DFT results

scrutinyite (PbO₂), (010) surface, film thickness 14.8 Å by LDA => EA 7.40 eV
ordered Ge₀.₈Si₀.₂ (100) surface (C2/m), H-terminated 11.5 Å slab by r2SCAN => EA 3.44 eV
AsNbO₄ (P-1), 2D sheet, 2 layers thick by r2SCAN+D3(BJ)-ATM => EA 3.44 eV
RaCa₂As₂ (10-11) surface (P-3m1), film thickness 11.2 Å by HISS+SOC => EA 1.60 eV
HgZn4Te5 (I-4m2), (100) surface, 8.7 Å film by HSE06 => EA 3.49 eV
rutile MgF₂ (110) surface (P4₂/mnm), film thickness 16.4 Å by PBEsol => EA 2.92 eV
Rb₂SiH₅F (100) surface (I4mm), film thickness 8.6 Å by HSEsol => EA 1.45 eV
orthorhombic TlO4Cl (Pnma), (010) surface, 8.6 Å film by HSE06 => EA 2.39 eV
MgHgZnTe₃ (010) surface (Cm), film thickness 6.7 Å by HSEsol => EA 3.47 eV
AgHS (Aem2), 2D sheet, thickness 1 layer by rVV10 => EA 3.50 eV
SrS₃ (100) surface (Aea2), film thickness 13.5 Å by PBEsol => EA 3.49 eV
ZnSe (R3m), (11-20) surface, 6.0 Å film by PBEsol => EA 3.62 eV [experiment: ZnSe (F-43m): electron affinity 4.09 eV (300 K)]
VSn₃SSe₇ (Pm), 2D sheet, thickness 1 layer by HISS (remark: doubtful: this k-mesh is coarse for a metal) => EA 6.05 eV
NbS2H (R3m), sheet, 4 layers by rev-vdW-DF2 (remark: doubtful) => EA 4.58 eV
C₃NH₅Br (P-1), 2D sheet, 2 layers thick by LDA => EA 3.06 eV
RbGaPH (11-20) surface (P3m1), film thickness 3.9 Å by HISS => EA 1.13 eV